Calculated properties

Task: estimate the DFT-PBE result for intermetallic KAlSn$_5$ [#36].
Answer: ΔH$_f$ -0.11 eV per atom